[r2SCAN] (010) PdZn5 surface (Amm2), 4.2 Å thick: calculated band gap = 0.0 eV